DFT results

Q: What does LDA on PBEsol geometries give for randomly placed interstitial C atoms in cobalt (P6₃/mmc, hexagonal) (defect-to-lattice-site ratio 12.0:100, initial spin moments aligned parallel)?
A: The average magnitude of the atomic magnetic moments is 1.15 Bohr magnetons and the maximum absolute atomic magnetic moment is 1.68 Bohr magnetons.

Task: estimate the LDA on PBEsol geometries result for amorphous Co65Al35 (melt-quenched, begun with parallel moments) (remark: one sample is partly crystalline; a learned potential made the glass).
Answer: mean size of an atom's magnetic moment 0.51 μB and largest size of an atom's magnetic moment 1.39 μB